At the r²SCAN+rVV10 level, a Cl atom (in Cl3Ti; bonded to Ti; one of 3 alike) of the adsorbed product of the step TiCl4 → TiCl3* + Cl* on bare InP(110) (coverage 0.68 per nm²) (remark: the product may have lower forms) shows a bonded Cl–Ti distance of 2.23 Å and a height h above the top non-H atom of the adsorbate-free slab of 1.5 Å.

At the r²SCAN+rVV10 level, a Cl atom (bonded to Ti; accepting an H bond from O; one of 2 alike) of intact adsorbed TiCl4 on hydroxylated anatase TiO$_{2}$(001) surface (4.7 terminal OH/nm²) (coverage = 0.78/nm2) (remark: the real surface's full reconstruction is left out; a bond of the surface opens) shows a bonded Cl–Ti distance of 2.25 Å, a H-bond distance as acceptor, measured to the H on the donor O of 2.60 Å and a height h above the top non-H atom of the adsorbate-free slab of 1.9 Å.